Computed values

When the reaction HfCl4 → HfCl3* + Cl* at a full inhibitor layer of butanal (bound by butanal → C4H7O* + ½ H2; 3.8 per nm²), less one molecule per cell, on clean ruthenium (0001) surface (surface cell area 1.57 nm²) is calculated with r2SCAN+rVV10 (remark: not checked against measurements; the inhibitors move aside, over an unknown barrier), the ΔEr for forming the adsorbed products from the non-interacting reactants is -2.74 eV. We ran RPBE//rev-vdW-DF2 on transfer of the CH₃C(O)CC(CH₃)O ligand from adsorbed Mo(CH₃C(O)CC(CH₃)O) to the Mo(110) surface, giving Mo* and CH₃C(O)CC(CH₃)O* (remark: this method puts whole depositions too far uphill) and found that its reaction energy for separately adsorbed reactants and products is -0.23 eV.